Relaxed structures from a DFT study of Ni on Si's site at the C core of the Lomer edge dislocation in SiC (F-43m)

They can include metastable forms and reference structures, such as a clean host or a free molecule. Learned potentials proposed many of the starting structures, and made any amorphous part.

The defect in the dipole's cell (C280NiSi279, charge -2, net moment 2 μB), relaxed in r2SCAN:
560
Lattice="15.3561 -15.482 -1.5404 15.3562 15.482 1.5401 0 0 12.3218" pbc="T T T"
C 23.543 -3.77 -0.06
Si 15.324 -13.815 0
C 16.979 -12.72 0
C 13.93 -12.643 0
Si 15.753 -9.395 0
Si 18.834 -9.438 0.001
Si 12.739 -9.324 0
Si 9.729 -9.216 0
C 20.432 -8.354 0.001
C 14.277 -8.266 0
C 17.316 -8.304 0.001
C 8.188 -8.2 0
C 11.27 -8.212 0
Si 6.649 -5.166 0
Si 9.726 -5.166 0
Si 12.734 -5.075 0
Si 15.732 -4.989 0
Si 18.83 -4.942 0.002
Si 21.996 -4.862 0.001
Si 25.091 -4.862 0
C 8.188 -4.18 0
C 5.181 -4.062 0
C 11.194 -4.062 0
C 14.159 -3.908 0.001
C 17.207 -3.861 0.001
C 20.332 -3.79 0.003
C 26.755 -3.79 0.003
Si 7.039 -1.041 0
Si 9.336 -1.042 0.001
Si 4.183 -0.676 0.001
Si 12.192 -0.676 0.001
Si 1.135 -0.58 0.001
Si 15.24 -0.58 0.001
Si 18.342 -0.51 0.005
Si 28.745 -0.51 0.005
Si 21.52 -0.377 0.023
Si 25.568 -0.376 0.022
C 15.086 -14.898 1.541
Si 14.081 -11.562 1.541
Si 17.13 -11.628 1.541
C 18.764 -10.559 1.541
C 15.67 -10.486 1.541
C 12.679 -10.376 1.541
Si 8.188 -7.189 1.541
Si 11.272 -7.192 1.541
Si 14.289 -7.198 1.541
Si 17.331 -7.189 1.541
Si 20.446 -7.194 1.541
Si 23.544 -7.195 1.541
C 6.641 -6.18 1.541
C 9.734 -6.18 1.541
C 12.776 -6.122 1.541
C 15.786 -6.084 1.541
C 18.866 -6.075 1.541
C 21.987 -6.04 1.541
Si 8.188 -3.178 1.541
Si 5.254 -3.019 1.541
Si 11.121 -3.019 1.541
Si 14.03 -2.822 1.541
Si 17.076 -2.754 1.541
Si 20.237 -2.644 1.541
Si 26.849 -2.643 1.541
Ni 23.544 -2.431 1.541
C 6.774 -2.051 1.541
C 9.601 -2.051 1.541
C 3.94 -1.759 1.541
C 12.435 -1.758 1.541
C 15.441 -1.667 1.541
C 18.508 -1.605 1.541
C 28.579 -1.605 1.541
C 21.595 -1.413 1.541
C 25.491 -1.413 1.541
Si 6.24 1.438 1.541
Si 10.135 1.437 1.541
Si 3.056 1.601 1.541
Si 13.32 1.601 1.541
Si 16.408 1.667 1.541
Si 19.424 1.761 1.541
Si 27.663 1.762 1.541
Si 22.254 2.07 1.541
Si 24.833 2.07 1.541
C 8.188 2.409 1.541
C 4.786 2.656 1.541
C 11.589 2.656 1.541
C 14.752 2.762 1.541
C 17.802 2.839 1.541
C 20.699 3.044 1.541
C 26.388 3.044 1.541
C 23.544 3.314 1.541
Si 6.625 5.951 1.541
Si 9.75 5.951 1.541
Si 12.897 6.044 1.541
Si 15.979 6.087 1.541
Si 18.993 6.158 1.541
Si 22.003 6.266 1.541
C 8.188 7.108 1.541
C 11.299 7.128 1.541
C 14.416 7.178 1.541
C 17.455 7.216 1.54
C 20.462 7.27 1.541
Si 18.997 10.407 1.54
Si 12.902 10.54 1.542
Si 15.999 10.493 1.541
C 14.524 11.622 1.541
C 17.572 11.574 1.541
Si 15.321 -13.816 3.081
C 16.977 -12.721 3.082
C 13.928 -12.644 3.085
Si 15.753 -9.395 3.081
Si 18.834 -9.438 3.081
Si 12.739 -9.324 3.081
Si 9.729 -9.215 3.081
C 20.432 -8.354 3.081
C 14.277 -8.266 3.081
C 17.316 -8.304 3.081
C 8.188 -8.199 3.081
C 11.269 -8.211 3.081
Si 6.649 -5.166 3.081
Si 9.726 -5.166 3.081
Si 12.734 -5.075 3.081
Si 15.732 -4.989 3.081
Si 18.83 -4.942 3.08
Si 21.996 -4.862 3.081
Si 25.091 -4.863 3.081
C 8.188 -4.18 3.081
C 5.181 -4.062 3.081
C 11.194 -4.062 3.081
C 14.159 -3.908 3.081
C 17.207 -3.86 3.08
C 20.332 -3.79 3.079
C 23.544 -3.77 3.141
C 26.755 -3.79 3.078
Si 7.039 -1.041 3.081
Si 9.336 -1.041 3.081
Si 4.183 -0.676 3.081
Si 12.192 -0.676 3.081
Si 1.135 -0.579 3.08
Si 15.24 -0.58 3.08
Si 18.342 -0.51 3.077
Si 28.745 -0.51 3.077
Si 21.52 -0.377 3.058
Si 25.567 -0.376 3.058
C 5.903 0.377 3.081
C 10.472 0.377 3.081
C 2.81 0.518 3.081
C 13.565 0.518 3.081
C 16.645 0.584 3.082
C 19.727 0.698 3.09
C 27.361 0.698 3.09
C 22.718 1.057 3.08
C 24.369 1.058 3.08
Si 8.188 3.582 3.081
Si 4.913 3.765 3.081
Si 11.463 3.765 3.081
Si 14.601 3.854 3.081
Si 17.651 3.919 3.082
Si 20.608 4.091 3.08
Si 26.479 4.091 3.08
Si 23.544 4.275 3.08
C 6.598 4.783 3.081
C 9.777 4.783 3.081
C 12.967 4.922 3.081
C 16.061 4.996 3.082
C 19.053 5.106 3.081
C 22.014 5.264 3.081
C 25.074 5.264 3.081
Si 11.285 8.288 3.081
Si 14.4 8.293 3.081
Si 17.443 8.284 3.081
Si 20.459 8.29 3.081
C 9.744 9.442 3.081
C 12.865 9.407 3.081
C 15.946 9.398 3.081
C 18.955 9.36 3.081
Si 14.655 12.729 3.081
Si 17.7 12.66 3.081
C 16.29 13.815 3.081
C 15.073 -14.903 4.621
Si 14.079 -11.563 4.622
Si 17.128 -11.629 4.621
C 18.763 -10.56 4.621
C 15.669 -10.486 4.622
C 12.678 -10.376 4.622
Si 8.188 -7.189 4.621
Si 11.272 -7.192 4.621
Si 14.288 -7.198 4.621
Si 17.33 -7.19 4.621
Si 20.441 -7.203 4.624
Si 23.544 -7.203 4.622
C 6.641 -6.18 4.621
C 9.734 -6.18 4.621
C 12.776 -6.121 4.621
C 15.786 -6.084 4.622
C 18.866 -6.076 4.621
C 21.979 -6.051 4.626
Si 8.188 -3.177 4.621
Si 5.251 -3.019 4.621
Si 11.124 -3.019 4.621
Si 14.039 -2.822 4.621
Si 17.097 -2.757 4.618
Si 20.261 -2.668 4.611
Si 26.826 -2.668 4.61
Si 23.544 -2.571 4.575
C 6.772 -2.051 4.621
C 9.603 -2.051 4.621
C 3.934 -1.759 4.621
C 12.441 -1.759 4.621
C 15.458 -1.669 4.62
C 18.551 -1.608 4.619
C 28.536 -1.608 4.619
C 21.76 -1.481 4.614
C 25.327 -1.481 4.614
Si 6.239 1.437 4.621
Si 10.136 1.437 4.621
Si 3.054 1.601 4.621
Si 13.322 1.6 4.621
Si 16.41 1.665 4.621
Si 19.426 1.762 4.621
Si 27.662 1.762 4.621
Si 22.253 2.071 4.614
Si 24.834 2.071 4.615
C 8.188 2.409 4.621
C 4.785 2.656 4.621
C 11.59 2.656 4.622
C 14.754 2.761 4.622
C 17.804 2.838 4.625
C 20.699 3.045 4.622
C 26.388 3.045 4.622
C 23.544 3.313 4.621
Si 6.625 5.951 4.621
Si 9.75 5.951 4.621
Si 12.897 6.043 4.621
Si 15.979 6.087 4.622
Si 18.993 6.158 4.621
Si 22.003 6.266 4.621
C 8.188 7.108 4.622
C 11.299 7.128 4.621
C 14.416 7.178 4.621
C 17.455 7.216 4.621
C 20.462 7.271 4.621
Si 18.997 10.407 4.621
Si 12.902 10.54 4.62
Si 15.999 10.493 4.621
C 14.524 11.622 4.621
C 17.572 11.574 4.621
Si 15.316 -13.82 6.161
C 16.973 -12.723 6.161
C 13.92 -12.65 6.161
Si 15.752 -9.395 6.161
Si 18.832 -9.442 6.162
Si 12.738 -9.323 6.162
Si 9.728 -9.215 6.162
C 20.43 -8.359 6.163
C 14.277 -8.266 6.162
C 17.315 -8.304 6.162
C 8.188 -8.199 6.162
C 11.269 -8.211 6.162
Si 6.649 -5.165 6.162
Si 9.726 -5.165 6.162
Si 12.735 -5.074 6.161
Si 15.734 -4.989 6.161
Si 18.827 -4.947 6.159
Si 21.973 -4.882 6.156
Si 25.115 -4.882 6.156
C 8.188 -4.18 6.162
C 5.179 -4.061 6.162
C 11.196 -4.061 6.162
C 14.162 -3.908 6.161
C 17.213 -3.86 6.161
C 20.339 -3.792 6.16
C 26.749 -3.792 6.16
C 23.544 -3.693 6.168
Si 7.038 -1.041 6.161
Si 9.337 -1.041 6.162
Si 4.179 -0.677 6.161
Si 12.196 -0.677 6.161
Si 1.126 -0.582 6.161
Si 15.249 -0.582 6.161
Si 18.356 -0.517 6.159
Si 28.731 -0.517 6.158
Si 21.554 -0.378 6.152
Si 25.534 -0.379 6.152
C 5.9 0.376 6.161
C 10.475 0.376 6.161
C 2.804 0.516 6.161
C 13.572 0.516 6.161
C 16.658 0.579 6.161
C 19.754 0.677 6.161
C 27.333 0.677 6.161
C 22.724 1.062 6.16
C 24.364 1.062 6.16
Si 8.188 3.581 6.162
Si 4.911 3.764 6.162
Si 11.464 3.764 6.162
Si 14.603 3.853 6.162
Si 17.652 3.919 6.163
Si 20.609 4.092 6.161
Si 26.479 4.093 6.161
Si 23.544 4.275 6.16
C 6.598 4.782 6.162
C 9.778 4.782 6.162
C 12.968 4.922 6.162
C 16.062 4.995 6.163
C 19.053 5.106 6.162
C 22.014 5.264 6.162
C 25.073 5.264 6.162
Si 11.291 8.279 6.164
Si 14.402 8.292 6.161
Si 17.443 8.284 6.161
Si 20.459 8.29 6.161
C 9.753 9.431 6.166
C 12.866 9.406 6.161
C 15.946 9.398 6.162
C 18.955 9.361 6.162
Si 14.634 12.725 6.159
Si 17.692 12.66 6.161
C 16.273 13.813 6.161
C 15.073 -14.903 7.702
Si 14.079 -11.563 7.7
Si 17.127 -11.63 7.701
C 18.761 -10.563 7.701
C 15.669 -10.487 7.7
C 12.678 -10.376 7.701
Si 8.188 -7.189 7.702
Si 11.272 -7.191 7.702
Si 14.289 -7.198 7.702
Si 17.33 -7.191 7.702
Si 20.44 -7.203 7.702
Si 23.544 -7.206 7.702
C 6.641 -6.179 7.702
C 9.734 -6.179 7.702
C 12.777 -6.121 7.702
C 15.787 -6.083 7.702
C 18.867 -6.075 7.702
C 21.988 -6.04 7.702
Si 8.188 -3.177 7.702
Si 5.251 -3.018 7.702
Si 11.125 -3.018 7.702
Si 14.041 -2.822 7.702
Si 17.099 -2.759 7.702
Si 20.262 -2.671 7.702
Si 26.826 -2.671 7.701
Si 23.544 -2.55 7.701
C 6.772 -2.051 7.702
C 9.603 -2.051 7.702
C 3.932 -1.759 7.702
C 12.443 -1.759 7.702
C 15.461 -1.67 7.702
C 18.557 -1.611 7.702
C 28.531 -1.611 7.701
C 21.77 -1.482 7.702
C 25.318 -1.482 7.701
Si 6.237 1.436 7.701
Si 10.138 1.436 7.702
Si 3.05 1.599 7.702
Si 13.325 1.599 7.702
Si 16.416 1.662 7.702
Si 19.437 1.753 7.702
Si 27.65 1.754 7.701
Si 22.255 2.074 7.702
Si 24.833 2.074 7.701
C 8.188 2.408 7.701
C 4.783 2.655 7.701
C 11.592 2.655 7.702
C 14.759 2.758 7.701
C 17.811 2.832 7.702
C 20.701 3.044 7.702
C 26.387 3.044 7.701
C 23.544 3.314 7.702
Si 6.624 5.948 7.702
Si 9.752 5.948 7.702
Si 12.9 6.04 7.703
Si 15.979 6.087 7.702
Si 18.993 6.159 7.702
Si 22.003 6.267 7.702
C 8.188 7.105 7.703
C 11.302 7.123 7.704
C 14.416 7.178 7.702
C 17.455 7.216 7.702
C 20.462 7.271 7.702
Si 18.996 10.408 7.702
Si 12.905 10.535 7.7
Si 15.997 10.493 7.701
C 14.518 11.622 7.701
C 17.569 11.574 7.701
Si 15.321 -13.817 9.242
C 16.976 -12.722 9.241
C 13.927 -12.644 9.238
Si 15.752 -9.396 9.241
Si 18.832 -9.442 9.24
Si 12.738 -9.324 9.242
Si 9.729 -9.216 9.242
C 20.43 -8.359 9.24
C 14.277 -8.266 9.241
C 17.315 -8.304 9.241
C 8.188 -8.199 9.242
C 11.27 -8.211 9.242
Si 6.649 -5.165 9.242
Si 9.726 -5.165 9.242
Si 12.735 -5.074 9.242
Si 15.734 -4.989 9.242
Si 18.827 -4.947 9.244
Si 21.973 -4.882 9.248
Si 25.115 -4.882 9.247
C 8.188 -4.18 9.242
C 5.179 -4.061 9.242
C 11.196 -4.061 9.242
C 14.162 -3.908 9.242
C 17.213 -3.86 9.242
C 20.339 -3.792 9.243
C 26.749 -3.792 9.243
C 23.544 -3.693 9.235
Si 7.038 -1.041 9.242
Si 9.337 -1.041 9.242
Si 4.178 -0.677 9.242
Si 12.196 -0.677 9.242
Si 1.126 -0.582 9.243
Si 15.249 -0.582 9.242
Si 18.356 -0.517 9.245
Si 28.731 -0.517 9.244
C 5.9 0.376 9.242
C 10.475 0.376 9.242
C 2.803 0.516 9.242
C 13.572 0.516 9.242
C 16.658 0.579 9.242
C 19.754 0.676 9.242
C 27.333 0.677 9.242
C 22.724 1.062 9.243
C 24.364 1.062 9.243
Si 8.188 3.579 9.242
Si 4.91 3.763 9.242
Si 11.465 3.762 9.242
Si 14.604 3.852 9.241
Si 17.653 3.919 9.24
Si 20.609 4.092 9.242
Si 26.478 4.092 9.242
Si 23.544 4.275 9.243
C 6.597 4.78 9.242
C 9.778 4.78 9.242
C 12.97 4.919 9.242
C 16.063 4.995 9.24
C 19.054 5.106 9.241
C 22.014 5.264 9.242
C 25.073 5.264 9.242
Si 11.292 8.279 9.242
Si 14.402 8.291 9.242
Si 17.443 8.284 9.242
Si 20.459 8.291 9.242
C 9.744 9.442 9.242
C 12.864 9.407 9.242
C 15.944 9.399 9.242
C 18.955 9.361 9.242
Si 14.632 12.724 9.242
Si 17.69 12.66 9.242
C 16.27 13.812 9.242
Si 21.554 -0.379 9.251
Si 25.534 -0.379 9.251
C 15.086 -14.898 10.781
Si 14.081 -11.563 10.781
Si 17.13 -11.629 10.782
C 18.764 -10.56 10.782
C 15.67 -10.486 10.781
C 12.679 -10.376 10.782
Si 8.188 -7.189 10.782
Si 11.272 -7.192 10.782
Si 14.288 -7.198 10.782
Si 17.33 -7.191 10.782
Si 20.441 -7.203 10.78
Si 23.544 -7.202 10.781
C 6.641 -6.18 10.782
C 9.734 -6.18 10.782
C 12.776 -6.122 10.782
C 15.786 -6.084 10.782
C 18.865 -6.076 10.782
C 21.978 -6.051 10.778
Si 8.188 -3.177 10.782
Si 5.251 -3.019 10.782
Si 11.124 -3.019 10.782
Si 14.039 -2.822 10.783
Si 17.097 -2.757 10.785
Si 20.261 -2.668 10.793
Si 26.827 -2.668 10.792
Si 23.544 -2.571 10.828
C 6.772 -2.051 10.782
C 9.603 -2.051 10.782
C 3.934 -1.759 10.782
C 12.441 -1.759 10.782
C 15.458 -1.669 10.783
C 18.551 -1.608 10.784
C 28.537 -1.608 10.784
C 21.76 -1.481 10.789
C 25.328 -1.481 10.789
Si 6.239 1.437 10.782
Si 10.137 1.437 10.782
Si 3.053 1.6 10.782
Si 13.322 1.6 10.782
Si 16.411 1.665 10.782
Si 19.426 1.762 10.782
Si 27.662 1.762 10.782
Si 22.254 2.071 10.789
Si 24.834 2.072 10.788
C 8.188 2.408 10.782
C 4.785 2.655 10.782
C 11.591 2.655 10.782
C 14.755 2.76 10.782
C 17.804 2.838 10.778
C 20.699 3.045 10.781
C 26.388 3.045 10.781
C 23.544 3.313 10.782
Si 6.624 5.948 10.781
Si 9.752 5.948 10.781
Si 12.9 6.04 10.781
Si 15.98 6.086 10.781
Si 18.993 6.158 10.782
Si 22.003 6.266 10.782
C 8.188 7.105 10.781
C 11.302 7.123 10.78
C 14.416 7.178 10.782
C 17.455 7.216 10.782
C 20.462 7.271 10.782
Si 18.996 10.408 10.782
Si 12.905 10.535 10.784
Si 15.997 10.493 10.782
C 14.518 11.622 10.783
C 17.569 11.574 10.782
C 5.903 0.377 12.322
C 10.472 0.377 12.323
C 2.81 0.518 12.322
C 13.565 0.518 12.322
C 16.645 0.584 12.322
C 19.726 0.698 12.313
C 27.36 0.698 12.313
C 22.719 1.057 12.323
C 24.369 1.058 12.323
Si 8.188 3.581 12.322
Si 4.912 3.764 12.322
Si 11.463 3.764 12.322
Si 14.602 3.853 12.322
Si 17.651 3.919 12.321
Si 20.608 4.091 12.323
Si 26.479 4.091 12.323
Si 23.544 4.275 12.323
C 6.598 4.782 12.322
C 9.777 4.782 12.322
C 12.967 4.922 12.322
C 16.061 4.996 12.322
C 19.053 5.106 12.322
C 22.014 5.264 12.322
C 25.074 5.264 12.322
Si 11.291 8.279 12.32
Si 14.402 8.291 12.322
Si 17.443 8.284 12.322
Si 20.459 8.29 12.322
C 9.753 9.431 12.318
C 12.866 9.406 12.322
C 15.946 9.398 12.322
C 18.955 9.361 12.322
Si 14.634 12.725 12.325
Si 17.692 12.66 12.323
C 16.273 13.813 12.323
